DFT results

Q: What does rev-vdW-DF2 give for BaHfS3 (barium hafnium sulfide) in Pnma?
A: The conduction-band effective mass is 0.28 m0.